Calculated properties

compound & symmetry & system & method & ionization energy [eV] \\
\hline
monoclinic AgBi$_{2}$FO$_{3}$ & P2$_{1}$/m & (010) facet, 3.5 Å film & r²SCAN & 5.04 \\